Simulation summary

Crystal & Symmetry & Case & measured & Method & Remark & Electron effective mass [m0] \\
\hline
Li$_{2}$CN$_{2}$ & I4/mmm & at 3 GPa & - & GGA-PBEsol & - & 0.71 \\
TiSi2C3 & I-4m2 & +1% biaxial strain in the (001) plane & - & GGA-PBEsol & doubtful & 0.30 \\
ZnSiN2 & P3m1 & +2% biaxial strain in the (10-10) plane, other dimensions held & - & GGA-PBEsol & - & 0.21 \\
B1 LiF & - & at 3 GPa & - & LDA & - & 0.94 \\
TlBiS$_{2}$ & R$\bar{3}$m & - & - & revPBE & - & 0.15 \\
Li$_{8}$PtO$_{6}$ & R$\bar{3}$ & - & - & LDA & - & 3.15 \\
BaSb$_{2}$O$_{6}$ & P$\bar{3}$1m & - & - & r²SCAN & - & 0.43 \\
alpha-quartz SiO$_{2}$ & - & -1% biaxial strain in the (0001) plane & SiO2 (amorphous): electron mass 0.5 m_e (film, tunnelling effective mass, thermally grown thin oxide, Fowler-Nordheim tunnelling) & GGA-PBEsol & - & 0.49 \\
AlBN$_{2}$ & P$\bar{4}$m2 & - & - & GGA-PBE & - & 0.43 \\
antifluorite Li$_{2}$O & - & +1% biaxial strain in the (001) plane & - & GGA-PBEsol & doubtful & 0.51 \\
cubic perovskite CsHgF$_{3}$ & - & at 2.5 GPa & - & WC & - & 0.35 \\
delta-HAlO$_{2}$ & Pmn2$_{1}$ & +3% biaxial strain in the (001) plane & - & r2SCAN+rVV10 & - & 0.39 \\
Na3As-type Na$_{3}$Sb & - & - & - & GGA-PBE & - & 0.07 \\
Cs2NaYCl6 & Fm-3m & - & - & GGA-PBEsol & - & 1.34 \\
double perovskite Cs$_{2}$NaYF$_{6}$ & - & - & - & TASK & - & 3.69 \\
beta-GaN & - & - & electron mass 0.15 m_e (zincblende) & GGA-PBEsol & - & 0.16 \\